r2SCAN+rVV10 run on H/TiN(100) with 5.6 H atoms nm⁻² adsorbed on the originally clean surface, reaction H(g) → H(surface), 0.71 nm² supercell (remark: not checked against measurements; a rebuilt layer, which a real surface needn't reach) finished: avg. reaction energy, zero to current coverage = -2.21 eV
transition-state theory on ωB97M(2)//PBE0-D3(BJ) run on gas-phase reaction Sn(OEt)4 + H2O → Sn(OH)(OEt)3 + EtOH (remark: not checked against measurements; the saddle lies below the separated products; the reactants first form a complex; the barrier from the reactants' complex may be much higher) finished: log10 k_eff (s⁻¹) per molecule at 100 Pa co-reactant pressure and 200 °C = 2.6, log10 k_eff (s⁻¹) per molecule at 100 Pa co-reactant pressure and 300 °C = 2.5, log10 k_eff (s⁻¹) per molecule at 100 Pa co-reactant pressure and 400 °C = 2.5
optB88-vdW//rev-vdW-DF2 run on P2 adsorbed on Al-terminated γ-TiAl(110) (remark: the same calculation in rev-vdW-DF2 missed its lab check) finished: formation energy referenced to gas-phase PH₃ and H₂ = -3.10 eV
transition-state theory on r2SCAN-D4//PBE0-D3(BJ) run on gas-phase reaction GaH2(NMe2) → GaH + HNMe2 (remark: not checked against measurements) finished: common logarithm of the unimolecular rate coefficient in the high-pressure limit (s⁻¹), 200 °C = -11.5, common logarithm of the unimolecular rate coefficient in the high-pressure limit (s⁻¹), 300 °C = -7.1, common logarithm of the unimolecular rate coefficient in the high-pressure limit (s⁻¹), 400 °C = -3.9